First-principles data

| formula | space group | case | theory | result |
|---|---|---|---|---|
| CoSn2 | I4/mcm | +1.5% uniaxial strain along [110] | hybrid DFT (HSE06) | near-Fermi-level density of states (DOS, window half-width ≈ 0.2 eV) 0.316 states/eV per atom; E_strained − E_unstrained 2.476 meV/atom; uniaxial stress (+ tensile, − compressive) 2.778 GPa |
| GeSb2S4 | R-3m, No. 166 | -2% biaxial strain in the (0001) plane | r²SCAN+rVV10 | average volume per atom 22 Å3/atom |